Computed values

With r²SCAN, we obtain for an In atom (bonded to 5 O; 2.33 Å from the defect) at an O vacancy holding one H (charge -1; as H on metal; the missing O was bonded to 3 In; nearest metals In at 1.4 Å, In at 1.9 Å, In at 2.3 Å, In at 3.1 Å and In at 3.8 Å) in amorphous form of In<sub>2</sub>O<sub>3</sub> (remark: not checked against measurements; a learned potential made the glass; metals trap two of the electrons, and in HSE06 such forms are almost never as stable as charge +1; without the cell's charged background, about 0.2 eV higher per unit of positive charge; with the core hole its sign may differ) an initial-state contribution to the In 1s binding energy shift from the average over In atoms in the defect-free film of -0.14 eV and a defect-induced initial-state shift in the In 1s binding energy of the same atom of 0.02 eV.